Q: What does r²SCAN+rVV10 give for K6AuBr5 (C2/m)?
A: The electron density of states mass is 3.0 m_e, the effective density of conduction states at 300 K is 1.3e+20 per cm³, the distance to the next conduction band is 0.21 eV, the hole mass is 13 m_e, the hole density of states mass is 17 m_e and the effective density of valence states at 300 K is 1.7e+21 per cm³.

Task: estimate the r2SCAN result for Ca5CuIn4 (P4/mmm).
Answer: reflectance (450 nm) 55 %, reflectance (550 nm) 56 %, reflectance (633 nm) 64 % and reflectance (650 nm) 65 %

Task: estimate the r²SCAN+U result for Sr6BiFe(BO3)6 (R-3).
Answer: elastic constant (C15) 6.4 GPa

Q: What does r²SCAN+rVV10 give for Cs<sub>2</sub>SnAsH (P2<sub>1</sub>/m)?
A: The nearest neighbours (Sn–H) is 1.84 Å, the nearest neighbours (Sn–As) is 2.71 Å and the nearest neighbours (Cs–H) is 2.87 Å.

Task: estimate the r²SCAN+rVV10 result for Tl<sub>3</sub>Ce<sub>2</sub>NdS<sub>6</sub> (C2/m).
Answer: mean electron effective mass 7.30 electron masses

Task: estimate the r²SCAN+U+rVV10 result for Tl2VCl6 (I4/mmm).
Answer: mean spins with what they induce (V) 1 μB

Task: estimate the r2SCAN result for Sc<sub>2</sub>ZrIr<sub>3</sub> (Cmmm).
Answer: states at the Fermi level per eV per atom of its element (Sc 3d) 0.27, states at the Fermi level per eV per atom of its element (Zr 4d) 0.34 and states at the Fermi level per eV per atom of its element (Ir 5d) 0.25

Q: What does r²SCAN+rVV10 give for TlTaOI<sub>4</sub> (C2)?
A: The energy above hull is 0.0 meV/atom, the cohesive energy is 3.88 eV/atom, the density is 6.75 g/cm³ and the formation energy with spin-orbit coupling is -1.080 eV/atom.